{"formula": "cubic ZrAuNi4", "sg": "F-43m", "xc": "PBEsol", "E_f [eV per atom]": -0.48}
{"formula": "SbSe2", "sg": "R-3m", "case": "sheet, 1 layer", "xc": "r2SCAN+D3(BJ)", "E_f [eV per atom]": -0.09}
{"formula": "monoclinic CoGe2 (cobalt digermanide)", "sg": "C2/m", "xc": "r2SCAN+rVV10", "E_f [eV per atom]": 0.00}
{"formula": "monoclinic Sc2Te3 (scandium(III) telluride)", "sg": "P2_1/m", "xc": "r2SCAN", "E_f [eV per atom]": -1.44}
{"formula": "tetragonal Ni4CuAl3", "sg": "P4/mmm", "xc": "PET-OMat-S (machine-learned potential)", "E_f [eV per atom]": -0.50}
{"formula": "tetragonal V2Sn", "sg": "I4/mmm", "xc": "MACE-MPA-0 (machine-learned potential)", "E_f [eV per atom]": -0.06}
{"formula": "Mg2Pt4Pd2B", "sg": "I4/mmm", "xc": "r2SCAN+rVV10", "E_f [eV per atom]": -0.67}
{"formula": "tetragonal WMo4Rh5", "sg": "P4/mmm", "xc": "PBEsol", "E_f [eV per atom]": -0.20}